Computed values

Compound, Space group, System, Method, Remark, Result
LiAsF6, No. 148, -, the RPA on formation and cohesion (on r2SCAN's orbitals), from grey As, random-phase-approximation (RPA) formation energy -2.56 eV per atom
CaCu3O4, No. 65, -, r2SCAN+U+rVV10, -, enthalpy of formation -1.4 eV per atom
FeCoAl4, No. 123, -, DFT (PBEsol), -, enthalpy of formation -0.4 eV per atom
Mg3Au2Al5, C2/m, -, DFT (r2SCAN), -, density 5.51 g/cm^3; ΔE vs. competing phases 20 meV/atom
BaZrSe3, Pnma, -, r2SCAN+rVV10, -, average volume per atom 27 A^3/atom
CaAlSbO4, No. 62, -, DFT (r2SCAN), -, density 4.34 g/cm^3; cohesion energy 5.45 eV per atom
Al2IrO6, No. 162, -, r2SCAN+rVV10, -, average volume per atom 11 A^3/atom
Cs4Sb2IBrCl10, Cmmm, "(112) surface, another cut", DFT (r2SCAN), -, surface energy γ 0.2 J m⁻²
K2Nb5O9, No. 123, -, DFT (r2SCAN), -, average volume per atom 13 A^3/atom
Cs3RbPb2Sn2, No. 9, -, r2SCAN+rVV10, -, average volume per atom 47 A^3/atom
NiRh2Pd2CdZn4, No. 123, -, DFT (r2SCAN), -, average volume per atom 14 A^3/atom
TiCu4As2P2, No. 166, -, r2SCAN+rVV10, -, enthalpy of formation -0.3 eV per atom